compound  space group  case  method  remark  result
MgTi2Ga2(1 0 0) surface  P4/mbm  thickness t = 10.4 Å  DFT (r2SCAN)  -  vacuum work function 3.76 eV
Au2SnBi(1 0 0) surface  Pmmn  thickness t = 6.6 Å  r2SCAN+SOC  -  vacuum work function 4.47 eV
Co6ZrSi4  P-6m2  neutral vacancy on the silicon sublattice (9-fold site), pure-element reservoirs, 33-atom supercell  BLYP  doubtful: it includes the strain energy of another functional's geometry  E_form 2.46 eV
Ga7As5Sb2  P1  neutral gallium-on-antimony antisite (site 1 of 2), pure-element reservoirs, 28-atom supercell  optB88-vdW  doubtful: it includes the strain energy of another functional's geometry  E_form 0.76 eV
CaAlSi  I41md  -  DFT (PBEsol)  -  atomic volume 21.5 A^3/atom
sodium carbodiimide (Na2CN2)  C2/m  (0 1 0) slab, thickness t = 9.9 Å  DFT (r2SCAN)  -  ionization potential 4.59 eV
LaNiCu11  P-1  -  DFT (r2SCAN)  -  lattice parameter a 4.809 Å; unit cell dimension b 6.362 Å; lattice parameter c 6.491 Å
BaCu2HfSe4  I222  -  PET-OMat-S (machine-learned potential)  -  atomic volume 27.7 A^3/atom
Cs2AgCl(0 0 1) surface  Cmcm  thickness t = 19.5 Å  BEEF-vdW  -  calculated VBM–CBM gap 0.00 eV
Hf5ZrC2P2  Amm2  -  PET-OMAD-S (machine-learned potential)  -  transverse wave speed c_T in a polycrystalline solid 3.039 km/s; Debye temperature from elastic constants 401.1 K
Ba2Rh(0 0 1) surface  P42/mnm  thickness t = 11.4 Å  DFT (r2SCAN)  -  vacuum work function 2.24 eV
MgLaNi2P2  P-3m1  -  PET-OMat-S (machine-learned potential)  -  frequency of the lowest Γ-point optical mode (negative values denote imaginary frequencies) 117.1 1/cm